DFT results

| Formula | Symmetry | Theory | Remark | Theoretical band gap [eV] |
|---|---|---|---|---|
| AgMoTeO6 | P-31c | r2SCAN meta-GGA | - | 0.46 |
| K3As2Br6Cl3 | P-3m1 | HSE06 hybrid DFT | - | 2.60 |
| rhombohedral PdNiLa$_{2}$O$_{6}$ | R$\bar{3}$, No. 148 | HSE06 hybrid DFT | - | 2.89 |
| monoclinic Fe$_{12}$Dy$_{2}$P$_{7}$ | Pm, No. 6 | r2SCAN meta-GGA | 4f levels left out | 0.00 |
| monoclinic Co$_{2}$P$_{2}$O$_{7}$ | C2/c, No. 15 | HSE06 hybrid DFT | - | 4.63 |
| monoclinic Sn$_{8}$Cu$_{2}$Pt | C2/m, No. 12 | r2SCAN meta-GGA | - | 0.00 |
| orthorhombic VYS$_{3}$ | Pnma, No. 62 | r2SCAN meta-GGA | - | 0.18 |
| K2CoAgH6 | P-3m1 | HSE06 hybrid DFT | - | 3.37 |
| monoclinic TaCsPS$_{6}$ | P2$_{1}$/c, No. 14 | HSE06 hybrid DFT | - | 2.54 |
| monoclinic FeNi$_{2}$Te$_{3}$ | P2$_{1}$/m, No. 11 | HSE06 hybrid DFT | - | 0.00 |
| monoclinic Ag$_{3}$F$_{5}$ | C2/m, No. 12 | HSE06 hybrid DFT | - | 0.18 |
| EuPd(IO3)4 | P1 | HSE06 hybrid DFT | - | 0.50 |